Simulation summary

LiVPtZn (space group F-43m) / DFT-PBEsol / VRH shear modulus G 71.53 GPa / Hill Young's modulus E_H 186.5 GPa / C11 201.3 GPa / C12 136.5 GPa / C44 120.6 GPa / Poisson's ratio (Hill) 0.303
Na2MgSnCl6 (space group R3) / PET-OMat-S (machine-learned potential) / VRH shear modulus G 10.78 GPa / Hill Young's modulus E_H 28.60 GPa / C11 41.64 GPa / C12 20.12 GPa / C13 21.49 GPa / C33 38.46 GPa
Cr2CdC (space group R3m), at the lattice parameters of Cr2AlC / MACE-MPA-0 (machine-learned potential) / VRH shear modulus G 110.5 GPa / Hill Young's modulus E_H 296.1 GPa / C11 441.7 GPa / C12 213.3 GPa / C13 253.1 GPa / C33 463.9 GPa
Sc2Pt6B (space group Fm-3m) / SevenNet-0 (machine-learned potential) / VRH shear modulus G 18.73 GPa / Hill Young's modulus E_H 54.69 GPa / C11 294.7 GPa / C12 194.2 GPa / C44 8.26 GPa / Poisson's ratio (Hill) 0.460
C5H13Cl3N2Mg (space group P21) / SevenNet-0+D3(BJ) (machine-learned potential) / VRH shear modulus G 4.75 GPa / Hill Young's modulus E_H 12.86 GPa / Poisson's ratio (Hill) 0.354
Nb2MoAl7Co (space group Cm) / PET-OMat-S (machine-learned potential) / VRH shear modulus G 70.96 GPa / Hill Young's modulus E_H 181.2 GPa / Poisson's ratio (Hill) 0.277 / v_L (polycrystal) 6.647 km/s / transverse wave speed c_T in a polycrystalline solid 3.694 km/s / θ_D^el 492.6 K
BaCu3InS4 (space group Ama2) / PET-OMat-S (machine-learned potential) / VRH shear modulus G 18.02 GPa / Hill Young's modulus E_H 48.60 GPa / Poisson's ratio (Hill) 0.349 / v_L (polycrystal) 3.974 km/s / transverse wave speed c_T in a polycrystalline solid 1.916 km/s / θ_D^el 230.7 K
Mg2BeCd3Te6 (space group P3m1) / PET-OMat-S (machine-learned potential) / VRH shear modulus G 13.32 GPa / Hill Young's modulus E_H 35.63 GPa / C11 54.42 GPa / C12 27.44 GPa / C13 24.60 GPa / C33 67.77 GPa
KAcCl4 (space group Fd-3m) / MACE-MPA-0 (machine-learned potential) / VRH shear modulus G 11.67 GPa / Hill Young's modulus E_H 30.55 GPa / highest Γ-point phonon frequency of the simulation cell 249.5 cm⁻¹ / energy difference ΔE with respect to the P4/mmm ordered configuration 44.88 meV per atom / Poisson's ratio (Hill) 0.309 / v_L (polycrystal) 3.491 km/s
Mg2Sc3AlO8 (space group R-3m) / SevenNet-l3i5 (machine-learned potential) / VRH shear modulus G 72.10 GPa / Hill Young's modulus E_H 185.4 GPa / C11 251.9 GPa / C12 99.17 GPa / C13 83.34 GPa / C33 264.1 GPa
Fe3Co2Ni5 (space group P3m1) / MACE-MPA-0 (machine-learned potential) / VRH shear modulus G 61.12 GPa / Hill Young's modulus E_H 164.1 GPa / C11 272.6 GPa / C12 148.6 GPa / C13 99.11 GPa / C33 322.1 GPa
CdPtSn (space group F-43m), at the lattice parameters of MgPtSn / MACE-MPA-0 (machine-learned potential) / VRH shear modulus G 20.28 GPa / Hill Young's modulus E_H 57.09 GPa / C11 127.6 GPa / C12 90.79 GPa / C44 21.63 GPa / Poisson's ratio (Hill) 0.408